Computed values

the reaction Si3H8* → SiH3SiH2SiH2* + H* on Si-terminated NbSi2(10-12) precovered with 5.2 I per nm², 1.53 nm² cell / RPBE//rev-vdW-DF2 (remark: the layer rearranges into a higher form than its reference, and a lower one may exist; the surface itself rearranges; no saddle, as the path falls straight to the products) / energy of the proposed path's top above the separately adsorbed products 0.74 eV
ZnInGaO4 (R3m), B on Ga's site, ordered model, neutral / HSE06 (partly with r²SCAN force constants) + T-matrix (remark: not checked against measurements; the real, disordered material conducts heat much less well) / lowest resonant phonon-scattering frequency (sharp or broad, from the scattering phase shifts) 3.9 THz
the reaction cyclo[CH2CH2CH2CH2CH2CH2]* → cyclo[CH2CH2CH2CH2CH2CH]* + H* on Ir(100) / harmonic transition-state theory on RPBE//rev-vdW-DF2 / log10 of the backward rate constant in s⁻¹ (300 °C, per site at unit coverages) 8.3 / log10 of the reaction probability per collision from the gas (300 °C) -10.0
bare Al(111), surface Al atom (bonded to 5 Al, and to C of the adsorbate; 0.4 Å above the adsorbate-free surface's top heavy atom) beside reacted Mo(CO)6 (split into C6MoO5 (on Al) and O (on Al)), coverage 0.91 per nm² / RPBE ΔSCF on r²SCAN+rVV10 geometries (remark: its lab check passed, but had no case like this; other products may be lower) / core-level Al 2p3/2 binding energy (from the Fermi level, calibrated to one measured line) 72.61 eV / core-level Al 2p3/2 binding-energy shift (relative to the substrate's own line) -0.04 eV
bare bixbyite In2O3(111), surface In atom (bonded to 5 O, and to O of the adsorbate; 0.9 Å below the adsorbate-free surface's top heavy atom) beside intact adsorbed MeOH, coverage 0.56 per nm² / PBEsol ΔSCF on r²SCAN+rVV10 geometries (remark: its calibration, in a metal, may not carry over) / core-level In 3d5/2 binding energy (from the vacuum level of the adsorbate-free surface, calibrated to one measured line) 449.22 eV
amorphous In-Ga-Zn-O (In:Ga:Zn = 2:3:1), O atom (bonded to 1 In, 1 Ga and 1 Zn at 1.81 to 2.13 Å), quenched sample no. 7, free of defects / LAK on r²SCAN geometries (remark: such values missed their lab check; a learned potential made the glass) / quadrupole coupling C_Q of ¹⁷O 5.04 MHz
amorphous MgAl2O4, one H2 molecule, at one cell's lowest site, centred 2.46 Å from the nearest atom of the undisturbed glass, closest contact H to O 2.40 Å / PBE0-D3(BJ) on r²SCAN+rVV10 geometries (remark: not checked against measurements; a learned potential made the glass) / solution energy (from the free gas, negative if bound) 0.12 eV
monoclinic O2Zr, pair made of Ga incorporated on the Zr sublattice and Cl incorporated on the O sublattice (Ga_Zr–Cl_O), charge -1, spin 1/2, on the O site with 3 Zr at a mean 2.09 Å, about C1 symmetry, nucleus: O with 4 Zr at 2.12 to 2.30 Å, 2.12 Å from the atom with the most spin / HSE06 hybrid DFT (remark: this charge is never the stable one; the sign means little, as η is near 1) / quadrupole coupling eQVzz/h of ¹⁷O 0.30 MHz / field-gradient asymmetry η 0.97
amorphous Ga-Zn mixed oxide with a molar Ga-to-Zn ratio of 1:5, O atom (bonded to 4 Zn at 1.93 to 2.01 Å), quenched sample no. 3, free of defects / r²SCAN with semicore states (remark: such values missed their lab check; a learned potential made the glass) / quadrupole coupling C_Q of ¹⁷O 2.64 MHz
ordered Hf0.5Zr0.5O2 (Pc), pair made of Si incorporated on the Hf sublattice and Al incorporated on the Hf sublattice (Si_Hf–Al_Hf), polar orthorhombic phase, Hf and Zr in alternate (001) planes, charge 0, spin 1/2, about C1 symmetry, nucleus: O with 1 Al at 1.83 Å and 1 Zr at 2.15 Å, with the most spin / HSE06 hybrid DFT (remark: a lower, rearranged state exists) / isotropic ¹⁷O hyperfine coupling a -47.6 MHz / axial ¹⁷O hyperfine coupling b (A∥ = a + 2b) -109 MHz / quadrupole coupling eQVzz/h of ¹⁷O -11.5 MHz / field-gradient asymmetry η 0.54 / net spin on the atom (in its Voronoi cell) 0.696 electrons / net s spin on the atom (in its PAW sphere) 0.011 electrons
amorphous Ga-Zn mixed oxide with a molar Ga-to-Zn ratio of 2:1, O atom (bonded to 2 Ga at 1.78 to 1.79 Å), quenched sample no. 4, free of defects / r²SCAN with semicore states (remark: such values missed their lab check; a learned potential made the glass) / quadrupole coupling C_Q of ¹⁷O 4.47 MHz
HfO2/SiO2 on Si(001), Si atom (bonded to 4 O at 1.58 to 1.69 Å; 2.9 Å from the defect's centre; 0.7 Å into the amorphous HfO2 from the SiO2/HfO2 interface nearest the channel's upper face) at an O vacancy (charge +2; 0.1 Å into the amorphous SiO2 from the SiO2/HfO2 interface nearest the channel's upper face) in a stack / HSE06 hybrid DFT (remark: one small model of the interface; includes a wider rearrangement of the stack) / intrinsic-atomic-orbital (IAO) charge of Si (ground state) 1.72 e